First-principles data

gaseous HfCl4(NMe3), name: tetrachloro(trimethylamine)hafnium by G0W0@ωB97X-D3(BJ)//ωB97X-D3(BJ) (remark: not checked against measurements) → EB of occupied level 7 (numbered from the HOMO, degenerate levels grouped) 12.8 eV, EB of occupied level 8 (numbered from the HOMO, degenerate levels grouped) 13.7 eV, EB of occupied level 9 (numbered from the HOMO, degenerate levels grouped) 14.0 eV, EB of occupied level 10 (numbered from the HOMO, degenerate levels grouped) 14.4 eV, EB of occupied level 11 (numbered from the HOMO, degenerate levels grouped) 15.2 eV, EB of occupied level 12 (numbered from the HOMO, degenerate levels grouped) 17.1 eV
Cl2* on rutile SnO2(110) fluorinated with 4.7 on-top and 4.7 bridging F per nm², associative (non-dissociative) adsorption at 0.78 nm⁻² by rev-vdW-DF2//r2SCAN+rVV10 (remark: not checked against measurements; the gap nearly closes, so it's sensitive to the cell and method; depends on the slab's thickness) → adsorption energy E_ads (negative = exothermic) -0.27 eV
3C-SiC, Zn_Si, 3C, charge state +1, S = 3/2, approximately Td symmetry by DFT-HSE06 → spin population summed over all C atoms 2.67 electrons, spin population summed over all Si atoms 0.10 electrons, spin population summed over all Zn atoms 0.23 electrons
ordered Hf0.5Zr0.5O2 (Pc), W_Hf-V_O, polar orthorhombic polymorph, (001) planes occupied alternately by hafnium and zirconium, net charge +1, electron spin 1/2, at the oxygen position averaging 2.19 Å from 2 Hf and 2 Zr, symmetry close to C1 by r2SCAN on HSE06 geometries → spin population summed over all Hf atoms 0.01 electrons, spin population summed over all O atoms 0.19 electrons, spin population summed over all W atoms 0.78 electrons, spin population summed over all Zr atoms 0.01 electrons
Ge (Fd-3m), ordered alloy with Sn on 1 of 16 Ge sites, neutral Ge15Sn cell of symmetry R3m, in tension along [111], other stresses relaxed by DFT-r2SCAN → strain energy at 15% tensile strain 177.3 meV atom⁻¹, strain energy at 17.5% tensile strain 225.3 meV atom⁻¹, strain energy at 20% tensile strain 272.9 meV atom⁻¹
iridium silicide (IrSi) (Pnma), Au impurity, Δμi ≤ 0 and vacancy E_f ≥ 0 as the only bounds on the rich limits, no limits from other compounds by RPBE on r2SCAN geometries (remark: the same calculation in r2SCAN missed its lab check; this route is in doubt) → equilibrium activation energy Q for diffusion via Ir vacancies in the Ir-rich limit, measured from its lowest-energy site 4.44 eV, activation energy for Ir-vacancy-mediated diffusion at equilibrium under Si-rich conditions, referenced to the most stable site 3.11 eV
Si (Fd-3m), As_i at the Lomer dislocation, Burgers vector 1/2⟨110⟩, line along ⟨110⟩, glide plane (001), core structure: 5/7 ring, one defect per 15.4 Å of line by DFT-r2SCAN (remark: the crystal between the cell's cores is strongly sheared) → distance between arsenic and its closest atom in the bulk, charge 0 2.26 Å, q_Löwdin(As), bulk, defect charge 0 -0.04 e, Hirshfeld magnetic moment of As in the bulk in charge state 0 0.35 μB, relaxation volume in the bulk, charge state 0 19.9 Å³
Pca2₁ Hf0.5Zr0.5O2 with 3.12% Sr on cation sites, compensated by vacancies on 1.56% of O sites, (111) film under -1% biaxial strain, one quasirandom Zr16Hf15SrO63 supercell, lowest of the unconstrained polarization-reversal paths found, 32 f.u. reversed by HSE06 on r2SCAN+rVV10 geometries (remark: not checked against measurements) → barrier height for polarization switching 40.1 meV per formula unit
C (Fd-3m), Ti on C's site, charge +1, spin 1/2, about C1 symmetry, nucleus: Ti with 12 C at 1.81 to 2.61 Å, part of the defect and with the most spin by PBEsol on HSE06 geometries (remark: transition-metal guests' couplings missed their lab check; much of the isotropic part may be the PAW potential's error; the orbital term is left out, and may be large) → ⁴⁷Ti Fermi contact term a_iso 3.65 MHz
ordered In0.5Al0.5P (P-4m2), Na_In by DD-RSH-CAM → spectral width of the emission at T = 300 K (e⁻ capture, initial q = -1) 0.26 eV
B1 MgO, Li_Mg-Na_Mg, -1 charge state, S = 1/2, symmetry close to Cs by DD-PBE0 on HSE06 geometries (remark: HSE06, which gave the structure, may spread the hole too far) → spin population summed over all Li atoms 0.00 electrons, spin population summed over all Mg atoms -0.01 electrons, spin population summed over all Na atoms 0.00 electrons, spin population summed over all O atoms 1.01 electrons
a rearranged form of hydroxylated tetragonal SrTiO3(001), SrO-ended, with OH that bridge two Sr and lattice OH, after adsorbing 0.8 HCl per nm², 1.21 nm² cell by r2SCAN+rVV10 (remark: a rebuilt layer, which a real surface needn't reach; from a provisional projection) → bond-averaged H-O ICOHP for added H atoms with O coordination number 1 -8.75 eV, ICOBI_avg (H–O) for added H with 1 H–O bonds 0.68
wurtzite AlN, Ca_Al-Ge_Al, charge -1, spin 1/2, about C1 symmetry, nucleus: N with 3 Al at 1.87 to 1.89 Å and 1 Ge at 2.01 Å, 2.01 Å from the atom with the most spin by r2SCAN on HSE06 geometries (remark: this charge is never the stable one; in a test radical the isotropic part was over 25% off the all-electron value) → isotropic ¹⁴N hfcc 68.8 MHz, ¹⁴N dipolar HFCC A_dip (A∥ = A_iso + 2A_dip) 5.22 MHz
perovskite BaTiO3 with 1 Al for Ti and 1 interstitial H in 8 formula units, lowest arrangement found, stress-free, space group P1, pseudocubic axes a ≤ b ≤ c by DFT-PBEsol (remark: not checked against measurements; includes local shifts around the defects) → mean Ti polar displacement ⟨ua⟩ 0.008 Å, mean Ti polar displacement ⟨ub⟩ 0.095 Å, average polar displacement of Ti along c 0.137 Å
titanium silicide (TiSi2) (Fddd), H_i-V_Ti, axes labelled so that c > b > a by LAK + defect scattering theory (remark: not checked against measurements) → Tr(Δρ0)/(3c) (c → 0) 29.5 μΩ cm per at.%
Ga2O3 in the amorphous phase, O atom (bonded to 3 Ga; 3.06 Å from the defect) (the higher in coupling of 2 such) at an O vacancy with one H 3.0 Å away (charge -1; as H on metal; the missing O was bonded to 3 Ga; the metals nearest to the vacant site are Ga at 1.5 Å, Ga at 1.8 Å, Ga at 2.3 Å, Ga at 3.2 Å and Ga at 3.5 Å) by LAK on r2SCAN geometries (remark: such values missed their lab check; a learned potential made the glass; metals trap two of the electrons) → NQCC C_Q for ¹⁷O 4.66 MHz
cubic ZnSe, V_Zn, total magnetization (μB): 1 for q = -1, 0 for q = -2 by DD-r2SCAN (remark: such values missed their lab check) → vertical emission energy for radiative electron capture at charge state -1 1.64 eV, vertical valence-band-to-defect transition energy, initial charge -1 1.17 eV
Ru(C6H6)(chd) adsorbed on Al-terminated RuAl(100) precovered with 1.9 CH3CH(CH2)CH3 per nm², 1.61 nm² cell, chd: 1,3-cyclohexadiene by RPBE//rev-vdW-DF2 (remark: the same calculation in rev-vdW-DF2 missed its lab check on clean surfaces) → E_ads (negative if bound) 0.66 eV
perovskite CaTiO3/CaZrO3 (111) superlattice, 1/1 cation-layer stacking, stress-free by DFT (LDA) (remark: not checked against measurements) → energy of formation from the perovskites, 0.5 CaTiO3 + 0.5 CaZrO3 65.4 meV per formula unit
HI* dissociation into H* and I* on CO-covered Ru(0001) (CO coverage 9.8 nm⁻²), A = 1.02 nm² by harmonic transition-state theory on rev-vdW-DF2 (remark: this method missed its lab check on clean surfaces' barriers; any barrier to entering the layer is left out; the saddle is mainly another motion than the bond's breaking) → base-10 logarithm of the reaction probability per incident gas molecule at 300 °C, if not blocked by the layer 0.0
Si-C bond scission of Si(OH)3-CF3 by water in aqueous solution (cluster model of an as-made or plasma-exposed low-k film), model with 3 extra explicit waters, reacting associatively in pure water by ωB97M-V/SMD//B3LYP-D4 (remark: this method missed its lab check) → overall free-energy barrier ΔG‡ (25 °C, largest climb from the reactants or any earlier minimum) 91.7 kJ/mol, log10 k (Eyring, per bond, k in s⁻¹, 25 °C, pure water) -3.3
monoclinic HfO2 (P21/c), Zr on Hf's site next to interstitial N, charge +2, spin 1/2, about C1 symmetry by r2SCAN on HSE06 geometries → spin population summed over all Hf atoms 0.02 electrons, spin population summed over all N atoms 0.66 electrons, spin population summed over all O atoms 0.32 electrons, spin population summed over all Zr atoms -0.01 electrons
ferroelectric Pca2_1 HfO2(001) film sandwiched between B-terminated TiB2(0001) electrodes under short-circuit conditions, sharp-interface monodomain model, 8 cation planes, TiB2 (AlB2 prototype) strained to the film's in-plane cell, cubic fluorite reference for P by TASK on r2SCAN+rVV10 geometries (remark: the same calculation in HSE06 missed its lab check) → Φp (P pointing toward the interface) 2.14 eV
pristine molybdenum (110) substrate, F atom (bonded to C) of intact adsorbed CF3, adsorbed at an areal density of 0.89/nm² by PBEsol ΔSCF on r2SCAN+rVV10 geometries (remark: its lab check passed, but had no case like this) → F 1s binding energy (referenced to the Fermi level, calibrated to one measured line) 686.98 eV
c-BN, Ni_B, charge +1, spin 1, about Cs symmetry, nucleus: N with 3 B at 1.53 to 1.55 Å and 1 Ni at 1.77 Å, 1.77 Å from the atom with the most spin by DFT-HSE06 → site-projected net spin of p character (PAW sphere) 0.187 electrons
bcc W Σ5 (310)[001] symmetrical tilt grain boundary containing Mg, W-site substitution, solute areal density 6.3 nm⁻² by r2SCAN + Landauer transport (remark: this method missed its lab check on pure metals' clean boundaries; the solute changed the boundary's structure; may not be converged) → solute-induced increase in specific grain boundary resistance 1.43 fΩ m², resistance-area product 2.57 fΩ m², 1 − T̄ (T̄ = mean electron transmission probability) 69.1 %, areal Landauer conductance 0.2693 ×10¹⁵ S/m²
single Ru atom adsorbed on Cu(110) at a biaxial strain of −1.5% by DFT-PBEsol (remark: not checked against measurements) → activation barrier for atomic exchange between the adatom and the surface layer 0.277 eV
Zn at the Ru/Ti coincidence interface (Ru(0001) ∥ Ti(0001)), one solute atom per 1.01 nm², with Ti strained 2.2% and 2.2% to fit a 16:13 surface-cell match at 13.9° rotation by DFT-r2SCAN (remark: not checked against measurements; an idealized interface, with no sites tried inside the Ti) → solute segregation energy to the lowest-energy site from a substitutional site in bulk Ru (negative if bound) -0.55 eV
an O vacancy with added 2 F near the interface of amorphous SiO2 on amorphous InGaZnO4, 3.3 Å into the amorphous InGaZnO4 from interface 1 by DFT-HSE06 (remark: one site in one model; includes a wider rearrangement of the stack; a lower structure may be missing; not checked against measurements) → binding energy of 2 F atoms relative to separate interstitials 5.1 Å into amorphous InGaZnO4 (positive if bound), Fermi level at the amorphous InGaZnO4 valence-band edge 1.94 eV, Eb (positive = bound) vs. 2 isolated interstitial F atoms 5.1 Å into a-InGaZnO4, EF at midgap of a-InGaZnO4 1.94 eV
a-In-Zn-O (cation ratio In:Zn = 1:5), O atom (neighbours Zn at 1.88 Å (which has 3 O), Zn at 1.90 Å (4 O), Zn at 1.92 Å (4 O); 3.35 Å from the defect) at an O vacancy (charge 0; the missing O was bonded to 4 Zn; nearest metals Zn at 1.6 Å, Zn at 1.7 Å, Zn at 1.8 Å, Zn at 2.0 Å and Zn at 3.4 Å) by r2SCAN ΔSCF (remark: not checked against measurements; a learned potential made the glass) → ΔEB(O 1s) with respect to the pristine-film O average -0.55 eV
β-Si3N4(0001) with 6.0 NH2 and 6.0 NH per nm², band of the bend of CH bonded to two C and Ru (mixed with the wag of CH2 bonded to two C; the 2nd highest in wavenumber of 7 such; one mode per cell) at the reacting site after the step Ru(chd)(CO)3 → Ru(chd)(CO)2* + CO (chd = 1,3-cyclohexadiene), 1.5 nm² cell by rev-vdW-DF2 (remark: such values missed their lab check in r2SCAN+rVV10; the product may have lower forms) → harmonic frequency 1312 1/cm
transition state of the gas-phase abstraction Cu(P(CH3)3)Cp + O → Cu(P(CH2)(CH3)2)Cp + OH, on the triplet potential energy surface by ωB97X-D3(BJ) → C···H separation in the bond undergoing cleavage 1.36 Å, Mayer bond order of the breaking C–H bond 0.49, interatomic distance R(O-H) of the incipient bond 1.17 Å, MBO of the forming O–H bond 0.50